With r²SCAN, we obtain for TlCrS2 in R3m, #160 a saturation magnetic polarisation Js of 0.42 T. When TlCrS2 (phase not stated) is measured, the saturation moment per atom is 0.497 μB (powder, 3 K).

With r²SCAN+U, we obtain for SrPu3V4O16 in P-4m2, #115 a saturation magnetic polarisation Js of 0.47 T and a spin polarization at the Fermi level of 100 %.

Calculations on CoMnS4 in P21/c, #14 with r²SCAN yield a saturation magnetic polarisation Js of 0.25 T and a spin polarization at the Fermi level of 67 %.

Calculations on Co3Ru in I4/mmm, #139 with r²SCAN yield a saturation magnetic polarisation Js of 1.74 T and a spin polarization at the Fermi level of -34 %.

Calculations on PaV3O6 in R3, #146 with r²SCAN+U yield a saturation magnetic polarisation Js of 0.20 T.

Calculations on MnGaRhO6 in P42nm with r²SCAN+U yield a saturation magnetic polarisation Js of 0.13 T and a spin polarization at the Fermi level of 56 %.

With r²SCAN, we obtain for MgPd14Cu in Amm2, #38 a saturation magnetic polarisation Js of 0.19 T and a spin polarization at the Fermi level of -55 %.

With r²SCAN, we obtain for FePd3Pt2 in Cmmm, #65 a saturation magnetic polarisation Js of 0.66 T and a spin polarization at the Fermi level of -31 %.

Calculations on Y4PdBi in P21/m, #11 with r²SCAN yield a saturation magnetic polarisation Js of 0.031 T and a spin polarization at the Fermi level of -1 %.

With r²SCAN, we obtain for Sc8MgAg2 in C2/m, #12 a saturation magnetic polarisation Js of 0.12 T and a spin polarization at the Fermi level of 14 %.

With r²SCAN+rVV10, we obtain for Ce2PBr2 in P-3m1 a saturation magnetic polarisation Js of 0.17 T and a spin polarization at the Fermi level of 26 %.

With r²SCAN, we obtain for Y5Ni2Pd in I4/mcm, #140 a saturation magnetic polarisation Js of 0.038 T and a spin polarization at the Fermi level of 12 %.

With r²SCAN, we obtain for Ra2BiIrO6 in Fm-3m, #225 a saturation magnetic polarisation Js of 0.15 T and a spin polarization at the Fermi level of -100 %.

With r²SCAN, we obtain for ScMgSn in Pnma, #62 a saturation magnetic polarisation Js of 0.074 T and a spin polarization at the Fermi level of 12 %.

Calculations on AgCu4F8 in C2/m, #12 with r²SCAN yield a saturation magnetic polarisation Js of 0.18 T and a spin polarization at the Fermi level of -100 %.

Calculations on Sc6Ag2CO in Fm-3m, #225 with r²SCAN yield a saturation magnetic polarisation Js of 0.16 T and a spin polarization at the Fermi level of -58 %.

Calculations on VCoNi2 in P4/mmm, #123 with r²SCAN yield a saturation magnetic polarisation Js of 0.029 T and a spin polarization at the Fermi level of 92 %.

With r²SCAN+U+rVV10, we obtain for MnNpBr5 in C2/c, #15 a saturation magnetic polarisation Js of 0.42 T.

Calculations on Sr2MgFeO6 in Fm-3m, #225 with r²SCAN+U yield a saturation magnetic polarisation Js of 0.40 T and a spin polarization at the Fermi level of -100 %.

With r²SCAN, we obtain for PdNb3S6 in R-3 a saturation magnetic polarisation Js of 0.020 T and a spin polarization at the Fermi level of 2 %.

Calculations on NbCo4Ag in F-43m, #216 with r²SCAN yield a saturation magnetic polarisation Js of 0.88 T and a spin polarization at the Fermi level of -67 %.

Calculations on HfFeAl in P-62m, #189 with r²SCAN yield a saturation magnetic polarisation Js of 0.070 T and a spin polarization at the Fermi level of -5 %.

Calculations on Sc6MnCo5 in Immm, #71 with r²SCAN yield a saturation magnetic polarisation Js of 0.29 T and a spin polarization at the Fermi level of 32 %.

With r²SCAN, we obtain for Pa4PuO10 in R-3m, #166 a saturation magnetic polarisation Js of 0.46 T and a spin polarization at the Fermi level of 93 %.